{"compound": "TiSSe", "system": "sheet", "method": "PBEsol", "⟨d_NN⟩ [Å]": 2.459, "thickness t measured between outermost atomic centres [Å]": 3.110, "cell length a [Å]": 3.360, "⟨d⟩ from the Ti site to its 6 NNs [Å]": 2.488}
{"compound": "Sr2HfSnO6", "space_group": "Fm-3m", "system": "on the lattice of Sr2HfGeO6", "method": "r2SCAN+D3(BJ)-ATM", "remark": "doubtful", "hole effective mass m_h* harmonically averaged over directions [m0]": 1.130}
{"compound": "Eu3Sm2Sn3", "space_group": "P63/mcm", "method": "PBE+U", "atomic volume [A^3/atom]": 34.0}
{"compound": "monoclinic TiNbAl₆", "space_group": "C2/m", "system": "ε_biax = +2% in the (100) plane, all other strains zero", "method": "rev-vdW-DF2", "density of states N(E) averaged over approximately E_F ± 0.2 eV [states/eV per atom]": 0.358, "elastic strain energy [meV atom⁻¹]": 11.58, "average in-plane stress (σ_xx + σ_yy)/2 (tensile > 0) [GPa]": 5.464}
{"compound": "monoclinic Sc₂AlGa₃N₆", "space_group": "Cm", "method": "PBE", "theoretical VBM–CBM gap [eV]": 1.93}
{"compound": "tetragonal ordered CsSn₀.₅Ge₀.₅Cl₃", "space_group": "P4/mmm", "method": "PBEsol", "atomic volume [A^3/atom]": 31.0}
{"compound": "cubic ordered CsI₀.₅Br₀.₅", "space_group": "Fm3̄m", "method": "LDA", "static dielectric constant ε_0": 7.6}
{"compound": "MgZn2O3", "space_group": "Cm", "system": "Cm order with 39% unlike pairs", "method": "PBE", "cell length a [Å]": 10.85, "b-axis length [Å]": 3.276, "c-axis length [Å]": 9.195, "theoretical density [g/cm^3]": 4.563, "⟨d_NN⟩ [Å]": 1.993, "conventional unit cell angle β [°]": 115.2}